According to r²SCAN+rVV10 with HSE06 band edges, the BaSnF6(10-10) (R-3)/Si(100) (Fd-3m) interface has a valence offset (film less substrate) of -6.61 eV and a conduction offset (film less substrate) of 0.0284 eV. According to r²SCAN+rVV10 with HSE06 band edges, the GaN(11-20) (P6_3mc)/Y2MoO6(010) (C2/c) interface, fit 2 has a valence offset (film less substrate) of 1.28 eV and a conduction offset (film less substrate) of 1.15 eV. According to r²SCAN+rVV10 with HSE06 band edges, the LiF(100) (Fm-3m)/SiGe(110) (F-43m) interface, fit 2 has a valence offset (film less substrate) of -4.49 eV and a conduction offset (film less substrate) of 6.35 eV. According to r²SCAN+rVV10 with HSE06 band edges, Pnma CaSnO3(001) on F-43m ZnSe(110) has a valence offset (film less substrate) of -2.22 eV and a conduction offset (film less substrate) of -0.354 eV. At the r²SCAN+rVV10 with HSE06 band edges level, the Lu2WO6(001) (P2/c)/BaSnO3(110) (Pm-3m) interface shows a valence offset (film less substrate) of -0.425 eV and a conduction offset (film less substrate) of 1.73 eV. At the r²SCAN+rVV10 with HSE06 band edges level, the KH(100) (Fm-3m)/Cu3NbS4(110) (P-43m) interface, fit 3 shows a valence offset (film less substrate) of 0.00324 eV and a conduction offset (film less substrate) of 1.93 eV. According to r²SCAN+rVV10 with HSE06 band edges, the AlN(0001)A (P6_3mc)/Zn2SnO4(101) (Imma) [spinel (111)] interface has a valence offset (film less substrate) of 1.36 eV and a conduction offset (film less substrate) of 4.19 eV. At the r²SCAN+rVV10 with HSE06 band edges level, F-43m CdS(110) on Pm-3m Mg3NF3(100), fit 2 shows a valence offset (film less substrate) of 0.557 eV and a conduction offset (film less substrate) of -2.82 eV.